{"formula": "LaNi3Cu", "sg": "Imma", "case": "neutral Ni vacancy (6-fold site), 30-atom cell", "xc": "WC", "near-Fermi-level density of states (DOS, window half-width ≈ 0.4 eV) [states/eV per atom]": 0.919}
{"formula": "Al5Ge", "sg": "Cmmm", "xc": "PBEsol", "near-Fermi-level density of states (DOS, window half-width ≈ 0.4 eV) [states/eV per atom]": 0.409}
{"formula": "Ga2NiCo2IrMn2", "sg": "P-4m2", "case": "Fe-on-Ni substitution, 1 in 4", "xc": "PBEsol", "near-Fermi-level density of states (DOS, window half-width ≈ 0.4 eV) [states/eV per atom]": 0.601, "near-EF spin polarization [%]": 44.41, "total magnetic moment per cell [Bohr magnetons]": 34.01, "highest spin magnetic moment among all atomic sites [Bohr magnetons]": 3.040}
{"formula": "Ga3AgPt4Ca2", "sg": "P-4m2", "case": "Zn-on-Ga substitution (5-fold site), 1 in 12", "xc": "r²SCAN-L", "near-Fermi-level density of states (DOS, window half-width ≈ 0.4 eV) [states/eV per atom]": 0.362}